First-principles data

Task: estimate the MEAM (force field) result for tetragonal Ni2MnFe intermetallic (No. 123) (remark: doubtful: it relaxed to a cell whose proportions differ from the given one's by over 8%; without LO-TO splitting).
Answer: highest zone-center phonon 267 cm-1

Task: estimate the DFT (PBEsol) result for the point defect Cd_Sb in cubic LaPtSb (lanthanum platinum antimonide) (No. 216) (substituted fraction x = 1/8).
Answer: calculated gap between filled and empty levels 0.000 eV

Task: estimate the BLYP result for AlScO3 (C2/m) (remark: doubtful).
Answer: electron effective mass 1.50 m_e

Q: What does DFT (PBEsol) give for a (010)-oriented surface of orthorhombic WTa2 intermetallic (No. 69) (11.5 Å slab)?
A: The mean distance to the nearest neighbour is 2.739 Å, the distance between the film's outermost nuclei is 9.202 Å and the shortest distance between two atoms is 2.715 Å.

Q: What does DFT (PBEsol) give for the point defect C_N in cubic InN (substituted fraction x = 1/16)?
A: The substitution energy is 3.1 eV.

Q: What does HSE06@PBE give for orthorhombic Li4GeS2O2 (No. 63)?
A: The calculated band gap is 3.0 eV.

Task: estimate the DFT (PBE) result for the point defect B_N (site 2 of 2) in β-Nb2N (No. 162) (x_B = 11.1%).
Answer: density of states within about 0.4 eV of the Fermi level 0.400 states/eV per atom

Task: estimate the PW91 result for cubic VCo2Sn intermetallic (No. 225).
Answer: largest spin moment on one atom 1.059 μB

Task: estimate the DFT (PBEsol) result for C substituting for N (next to 4 Hf and 2 Ti) in Hf2Ti2VN5 (I4mm) (20% C).
Answer: density of states within about 0.4 eV of the Fermi level 0.500 states/eV per atom and spin polarisation near the Fermi level 7.80 %

Q: What does SCAN give for the point defect Bi_Hf in trigonal HfZr2S6 (hafnium zirconium sulfide) (No. 164) (substituted fraction x = 1/4)?
A: The calculated widest gap near the Fermi level is 1.069 eV and the calculated gap between filled and empty levels is 0.000 eV.

Q: What does WC give for monoclinic ordered Al0.5Ga0.5N (No. 8)?
A: The formation energy is -1.2 eV/atom.

Task: estimate the DFT (PBEsol) result for YScIn2N4 (R-3m).
Answer: elastic Debye temperature 533.1 K

Task: estimate the DFT (PBEsol) result for a (100)-oriented surface of orthorhombic Ag2CuSn intermetallic (No. 31) (9.2 Å slab).
Answer: surface energy 0.8 J/m2

Task: estimate the MACE-MPA-0 (machine-learned potential) result for the point defect Pb_Te^× (site 1 of 2) in monoclinic Pb3Cd2S3Te2 (No. 8) (30-atom supercell, elemental reference states).
Answer: formation energy 1.4 eV

Q: What does DFT (PBE) give for the (100) surface of MoNi3 (Pmmn) (6.2 Å film) (remark: doubtful: it includes the strain energy of another functional's geometry)?
A: The surface energy is 2.2 J/m2.

Q: What does HSE03 give for a two-dimensional crystal of hexagonal BN (No. 187) (1L)?
A: The ionization potential is 6.5 eV.

Q: What does r2SCAN meta-GGA give for a (100)-oriented surface of orthorhombic KAuS (potassium gold sulfide) (No. 63) (9.4 Å slab)?
A: The electron affinity is 2.0 eV.

Q: What does DFT (PBE) give for the point defect Si_As in rhombohedral ordered GaAs0.25Sb0.75 (No. 160) (substituted fraction x = 1/4)?
A: The lattice constant a is 4.302 Å, the lattice constant c is 42.35 Å, the mean distance from the doped site to its 4 nearest neighbours is 2.471 Å and the change in volume per atom is -0.573 %.

Task: estimate the MACE-MPA-0 (machine-learned potential) result for monoclinic Co2Cu intermetallic (No. 12).
Answer: shear modulus (Hill average) 70.19 GPa, Young's modulus (Hill average) 183.9 GPa, Poisson's ratio (Hill average) 0.310, longitudinal speed of sound in a polycrystal 5.356 km/s, transverse speed of sound in a polycrystal 2.810 km/s and elastic Debye temperature 417.0 K

Q: What does PET-OMAD-S (machine-learned potential) give for the (11-20) surface of InAlNSb (R3m) (7.9 Å film)?
A: The surface energy is 0.3 J/m2.

Task: estimate the DFT-LDA result for a sheet of SnPb3O4 (I4mm) (2 layers) (remark: doubtful).
Answer: ionization potential 3.7 eV

Q: What does LAK give for trigonal Ti2NbMoN4 (titanium niobium molybdenum nitride) (No. 156)?
A: The density of states within about 0.4 eV of the Fermi level is 0.372 states/eV per atom, the spin polarisation near the Fermi level is -3.12 % and the largest spin moment on one atom is 0.546 μB.

Task: estimate the PET-OMat-S (machine-learned potential) result for a (001)-oriented surface of orthorhombic ordered W0.5Mo0.5 (No. 74) (4.4 Å slab).
Answer: surface energy 2.8 J/m2

Task: estimate the r2SCAN meta-GGA result for rhombohedral Y2CO (No. 166).
Answer: density of states within about 0.4 eV of the Fermi level 0.080 states/eV per atom

Q: What does HSE03 give for spinel Co2AlO4?
A: The magnetic moment is 1.0 μB/atom.

Q: What does PBEsol+D3(BJ) give for Al substituting for Cu (site 1 of 5) in MgCu5S6 (Cm) (6.67% Al)?
A: The density of states within about 0.4 eV of the Fermi level is 0.708 states/eV per atom.

Task: estimate the SCAN result for trigonal SnReS3Se (No. 156).
Answer: density of states within about 0.4 eV of the Fermi level 0.375 states/eV per atom

Task: estimate the PET-MAD-S 1.6 (machine-learned potential) result for triclinic W9Ga2Si16 (tungsten gallium silicide) (No. 1) (middle impurity pair).
Answer: interaction energy of the pair (negative for attraction) -0.032 eV

Task: estimate the LAK result for a neutral O interstitial in wurtzite AlN (P63mc) (36-atom cell, Al-rich) (remark: doubtful: it includes the strain energy of another functional's geometry).
Answer: formation energy 1.5 eV

Task: estimate the DFT (PBEsol) result for Co3NiPtCu3Al8 (Pmm2).
Answer: density of states within about 0.4 eV of the Fermi level 0.382 states/eV per atom, spin polarisation near the Fermi level 1.94 %, largest spin moment on one atom 0.481 μB and energy of mixing from Co3Pt2Cu3Al8 and Co3Ni2Cu3Al8 in the Pmm2 structure -1.042 meV/atom

Q: What does DFT (PBEsol) give for the (010) surface of Al2AsN (Cm) (3.6 Å film)?
A: The ionization potential is 5.6 eV.

Task: estimate the MEAM (force field) result for a (001)-oriented surface of cubic Ni (No. 225) (10.4 Å slab).
Answer: surface energy 1.9 J/m2
Experimentally, Ni (Fm-3m) has a mean surface energy of 2.3 J/m².